DFT results

Task: estimate the SevenNet-l3i5 (machine-learned potential) result for MoW [Cmmm].
Answer: lowest optical phonon at the zone centre (negative if imaginary) 125.7 cm⁻¹

Q: What does DFT-LDA give for VCaBaO₄ [I4mm, #107]?
A: The volume is 12.8 Å³/atom.